We ran r2SCAN+rVV10 on Sr2SnTe2S2 [P2_1/m, no. 11] and found that its electron effective mass mn* (density of states) is 0.58 m0, its 300 K effective density of conduction-band states NC is 1.1e+19 per cm³, its energy separation to the next conduction band is 0.41 eV, its hole effective mass is 0.54 m0, its valence-band density-of-states effective mass is 0.65 m0 and its Nv at 300 K is 1.3e+19 per cm³.
When Ca3Mn3(AsO4)4 [P21/c] is calculated with r2SCAN+U, the electron effective mass mn* (density of states) is 0.48 m0, the 300 K effective density of conduction-band states NC is 8.2e+18 per cm³, the energy separation to the next conduction band of the same spin is 0.50 eV, the valence-band density-of-states effective mass is 16 m0, the Nv at 300 K is 1.6e+21 per cm³ and the splitting between the top valence band and the next same-spin band is 0.00 eV.
We ran r2SCAN+rVV10 on Sb2SeSI2 [Pm, no. 6] and found that its electron effective mass mn* (density of states) is 0.74 m0, its 300 K effective density of conduction-band states NC is 1.6e+19 per cm³, its energy separation to the next conduction band is 0.41 eV, its hole effective mass is 0.76 m0, its valence-band density-of-states effective mass is 1.1 m0 and its Nv at 300 K is 2.8e+19 per cm³.
When Cs6H2BrF3 [C2/m, no. 12] is calculated with r2SCAN+rVV10, the electron effective mass mn* (density of states) is 1.2 m0, the 300 K effective density of conduction-band states NC is 3.2e+19 per cm³, the energy separation to the next conduction band is 0.04 eV, the hole effective mass is 19 m0, the valence-band density-of-states effective mass is 16 m0 and the Nv at 300 K is 1.6e+21 per cm³.
When ordered Na0.6Li0.4I0.6Br0.4 [I4/mmm, no. 139] is calculated with r2SCAN+rVV10, the electron effective mass mn* (density of states) is 0.32 m0, the 300 K effective density of conduction-band states NC is 4.6e+18 per cm³, the energy separation to the next conduction band is 0.55 eV, the hole effective mass is 2.1 m0, the valence-band density-of-states effective mass is 7.3 m0 and the Nv at 300 K is 4.9e+20 per cm³.
We ran r2SCAN+rVV10 on Tl2PaBr6 [P21/c] and found that its electron effective mass mn* (density of states) is 9.1 m0, its 300 K effective density of conduction-band states NC is 6.9e+20 per cm³, its energy separation to the next conduction band of the same spin is 0.00 eV, its opposite-spin CB edge relative to the overall CB minimum is 0.43 eV, its valence-band density-of-states effective mass is 13 m0 and its Nv at 300 K is 1.2e+21 per cm³.
We ran r2SCAN on BaPb2HgF8 [Pmmm, no. 47] and found that its electron effective mass mn* (density of states) is 0.89 m0, its 300 K effective density of conduction-band states NC is 2.1e+19 per cm³, its energy separation to the next conduction band is 2.46 eV, its hole effective mass is 3.8 m0, its valence-band density-of-states effective mass is 5.2 m0 and its Nv at 300 K is 3e+20 per cm³.
When ZnGaAlSe4 [I-4] is calculated with r2SCAN, the electron effective mass mn* (density of states) is 0.20 m0, the 300 K effective density of conduction-band states NC is 2.3e+18 per cm³, the energy separation to the next conduction band is 0.58 eV, the hole effective mass is 0.91 m0, the valence-band density-of-states effective mass is 2.7 m0 and the Nv at 300 K is 1.1e+20 per cm³.
When C3H9NOSi [P2_1/c, no. 14] is calculated with r2SCAN+rVV10, the electron effective mass mn* (density of states) is 4.3 m0, the 300 K effective density of conduction-band states NC is 2.2e+20 per cm³, the energy separation to the next conduction band is 0.00 eV, the hole effective mass is 7.3 m0, the valence-band density-of-states effective mass is 9.9 m0 and the Nv at 300 K is 7.8e+20 per cm³.
We ran r2SCAN on BaMnPoO6 [P312, no. 149] and found that its electron effective mass mn* (density of states) is 1.2 m0, its 300 K effective density of conduction-band states NC is 3.1e+19 per cm³, its energy separation to the next conduction band of the same spin is 0.61 eV, its hole effective mass is 20 m0, its valence-band density-of-states effective mass is 17 m0 and its Nv at 300 K is 1.7e+21 per cm³.
We ran r2SCAN+rVV10 on C10H14N4O4S [Fdd2, no. 43] and found that its electron effective mass mn* (density of states) is 11 m0, its 300 K effective density of conduction-band states NC is 9.4e+20 per cm³, its energy separation to the next conduction band is 0.00 eV, its hole effective mass is 8.2 m0, its valence-band density-of-states effective mass is 9.5 m0 and its Nv at 300 K is 7.4e+20 per cm³.
We ran r2SCAN on BiRhTe [P2_13, no. 198] and found that its electron effective mass mn* (density of states) is 2.8 m0, its 300 K effective density of conduction-band states NC is 1.2e+20 per cm³, its energy separation to the next conduction band is 0.00 eV, its hole effective mass is 0.29 m0, its valence-band density-of-states effective mass is 1.5 m0 and its Nv at 300 K is 4.7e+19 per cm³.
We ran r2SCAN on Eu3AuO6 [P-1, no. 2] and found that its electron effective mass mn* (density of states) is 16 m0, its 300 K effective density of conduction-band states NC is 1.7e+21 per cm³, its energy separation to the next conduction band of the same spin is 0.01 eV, its opposite-spin CB edge relative to the overall CB minimum is 1.65 eV, its hole effective mass is 2.5 m0 and its valence-band density-of-states effective mass is 2.8 m0.
We ran r2SCAN on KCu4(AsO4)3 [C2/c, no. 15] and found that its electron effective mass mn* (density of states) is 11 m0, its 300 K effective density of conduction-band states NC is 8.8e+20 per cm³, its energy separation to the next conduction band of the same spin is 0.00 eV, its hole effective mass is 5.0 m0, its valence-band density-of-states effective mass is 5.0 m0 and its Nv at 300 K is 2.8e+20 per cm³.
When CsLi2BiI6 [R-3, no. 148] is calculated with r2SCAN+rVV10, the electron effective mass mn* (density of states) is 4.2 m0, the 300 K effective density of conduction-band states NC is 2.2e+20 per cm³, the energy separation to the next conduction band is 0.01 eV, the hole effective mass is 2.3 m0, the valence-band density-of-states effective mass is 7.9 m0 and the Nv at 300 K is 5.6e+20 per cm³.
We ran r2SCAN on CsNbN2 [Fd-3m, no. 227] and found that its electron effective mass mn* (density of states) is 0.69 m0, its 300 K effective density of conduction-band states NC is 1.4e+19 per cm³, its energy separation to the next conduction band is 0.00 eV, its hole effective mass is 0.57 m0, its valence-band density-of-states effective mass is 4.3 m0 and its Nv at 300 K is 2.2e+20 per cm³.